Computed values

LAK on r²SCAN geometries run on amorphous InGaZnO4, In atom (neighbours O at 2.15, 2.18, 2.18, 2.26 and 2.30 Å; H at 1.89 Å; nearest metal Ga at 3.02 Å; 1.89 Å from the defect) at interstitial H (charge -1; as H on metal; nearest metals In at 1.9 Å, In at 1.9 Å, Ga at 2.8 Å, Ga at 2.8 Å and Zn at 3.2 Å) (remark: such values missed their lab check, which had only other elements; a learned potential made the glass; usually not the lowest form at this charge; includes a lasting rearrangement of the glass) finished: ¹¹⁵In nuclear quadrupole coupling constant (C_Q) = 111 MHz, quadrupolar asymmetry = 0.02
DFT-PBEsol run on Ir80Si20 (amorphous), melt-quenched (remark: a learned potential made the glass) finished: density (ρ) = 18.6 g/cc